DFT results

* InGaZnO₄ (amorphous, quench rate = 270 K/ps), H atom (neighbours Zn at 1.64 Å (which has 3 O), Zn at 1.79 Å (4 O); nearest O at 2.58 and 2.74 Å) at interstitial H (charge -1; as H on metal; nearest metals Zn at 1.6 Å, Zn at 1.8 Å, In at 2.7 Å, Zn at 3.2 Å and Zn at 3.6 Å): LAK on r2SCAN geometries (remark: such values missed their lab check, which had only other elements; a learned potential made the glass; the structure isn't a minimum in HSE06; usually not the lowest form at this charge) ²H C_Q 0.064 MHz, electric-field-gradient (EFG) asymmetry η 0.43